Computed values

Q: What does r2SCAN give for orthorhombic Sr3 Zn5 in Fdd2?
A: The V/N is 28.3 A^3/atom.

Task: estimate the r2SCAN result for monoclinic F5 Mn1 Na1 in C2/m.
Answer: V/N 13.4 A^3/atom